Simulation summary

compound & symmetry & system & method & greatest distance moved by any host atom [Å] \\
\hline
Ga$_{5}$As$_{4}$Sb & I$\bar{4}$ & neutral arsenic self-interstitial ($\mathrm{As_{i}}$), 40-atom supercell & DFT (r2SCAN) & 1.038 \\